First-principles data

Ti₂S (space group P6₃/mmc, No. 194) by DFT (r2SCAN) -> formation energy -1.11 eV/atom
In₄P₂BiSb (space group P3m1, No. 156) by DFT-LDA -> atomic volume 29.8 A^3/atom
ordered In₀.₄Al₀.₆N (space group R3̄m, No. 166) by DFT (PBEsol) -> formation energy -0.61 eV/atom
PtSe (space group R3m), +2% biaxial strain in the (0001) plane by DFT (r2SCAN) -> calculated band-gap energy 0.00 eV
KTlHfF₆ (space group P312, No. 149) by PET-MAD-S 1.6 (machine-learned potential) -> Voigt–Reuss–Hill shear modulus 8.80 GPa, E_Hill 23.42 GPa, C11 50.21 GPa, C12 32.40 GPa, C13 13.93 GPa, C33 20.44 GPa
Pb₂CuO₄ (space group I4/mmm, No. 139) by PBEsol+DMFT -> largest persistent d-electron local moment in the paramagnet 0.037 μB, largest instantaneous d-shell magnetic moment 0.834 μB, quasiparticle mass enhancement 1/Z 1.044
V₂In (space group I4/mmm, No. 139) by PET-OMat-S (machine-learned potential) (remark: without LO-TO splitting) -> highest optical phonon frequency at Γ 286 cm-1
ordered Sn₀.₂₅Si₀.₇₅ (space group Pmmn, No. 59) by DFT-LDA (remark: without LO-TO splitting) -> highest optical phonon frequency at Γ 494 cm-1
ZrSe (space group P4/nmm, No. 129) by HISS -> atomic volume 20.4 A^3/atom
RbK₃N₄F₂ (space group Cm, No. 8), 5 GPa by DFT (PBEsol) -> lowest zone-center optical phonon frequency (negative if imaginary) 84.20 cm-1
Ba2AuAs (space group Fm-3m) by evGW0@r2SCAN -> calculated band-gap energy 0.96 eV
ordered Mg₀.₇₅Zn₀.₂₅O (space group Imm2, No. 44), 4 GPa by DFT (PBEsol) (remark: without LO-TO splitting) -> highest optical phonon frequency at Γ 571 cm-1
V₃PdN (space group Pm3̄m, No. 221) by DFT (PBEsol) -> atomic volume 11.8 A^3/atom
Cs2PdH3Cl (space group Amm2) by hybrid DFT (HSE06) -> lowest zone-center optical phonon frequency (negative if imaginary) 44.12 cm-1
BiSe (space group Fm3̄m, No. 225) by DFT (r2SCAN) -> density ρ 8.319 g/cm³, mean nearest-neighbor separation 3.063 Å, lattice constant a 6.126 Å, average distance from the Bi site to its 6 nearest neighbors 3.063 Å [lab value: a = 5.99 Å (halite, 298 K); BiSe (nevskite, P-3m1): density 8.31 g/cm³]
La₂PdTe (space group R3̄m, No. 166) by HSE03 -> C13 43.34 GPa, C33 95.14 GPa, C44 16.62 GPa, ν_H 0.345, polycrystalline longitudinal sound velocity 3.459 km s⁻¹, shear sound speed (polycrystalline) 1.681 km s⁻¹